HSE06 run on monoclinic hafnium dioxide, Cd dopant on a Hf site, spin magnetic moments of 1 and 0 μB in charge states +1 and 0, respectively (remark: the same atoms are lower as another defect; such values missed their lab check) finished: effective phonon energy (charge +1, along the +1/0 configuration coordinate) = 27 meV, relaxation energy (charge 0, from the geometry of charge +1) = 1.28 eV, Huang Rhys factor (charge 0, from the geometry of charge +1) = 35, effective phonon energy (charge 0, along the +1/0 configuration coordinate) = 31 meV, emission width at 0 K (electron capture at charge +1) = 0.55 eV
r²SCAN run on IGZO (P2/m), S dopant on an O site, ordered cation arrangement, at the O site with 2 Ga and 2 Zn nearest neighbours, mean distance 2.03 Å, net magnetization 1 μB in charge state +1 and 0 μB in charge state 0, metastable structure in charge state 0 (remark: one charge is never the lowest (negative U); such values missed their lab check) finished: effective phonon energy (charge +1, along the +1/0 configuration coordinate) = 25 meV, relaxation energy (charge 0, from the geometry of charge +1) = 0.55 eV, Huang Rhys factor (charge 0, from the geometry of charge +1) = 14, effective phonon energy (charge 0, along the +1/0 configuration coordinate) = 28 meV, emission width at 0 K (electron capture at charge +1) = 0.39 eV
r²SCAN run on alpha-quartz silicon dioxide (P3₂21), vacancy–Sn complex (V_O–Sn_Si), spin magnetic moments of 1 and 0 μB in charge states +1 and 0, respectively (remark: one charge is never the lowest (negative U); one vibration describes it poorly; such values missed their lab check) finished: effective phonon energy (charge +1, along the +1/0 configuration coordinate) = 53 meV, Huang Rhys factor (charge 0, from the geometry of charge +1) = 52, effective phonon energy (charge 0, along the +1/0 configuration coordinate) = 40 meV, emission width at 0 K (electron capture at charge +1) = 0.48 eV
r²SCAN run on β-gallia, Ga-site vacancy, Ga site in a shell of 4 O, mean radius 1.84 Å, charge states +2 and +1 with net moments of 3 μB and 2 μB respectively (remark: the same atoms are lower as another defect; the spin is unsure; one charge would lose its carrier to a band; one vibration describes it poorly; such values missed their lab check) finished: effective phonon energy (charge +2, along the +2/+1 configuration coordinate) = 18 meV, Huang Rhys factor (charge +1, from the geometry of charge +2) = 51, effective phonon energy (charge +1, along the +2/+1 configuration coordinate) = 27 meV, emission width at 0 K (electron capture at charge +2) = 0.38 eV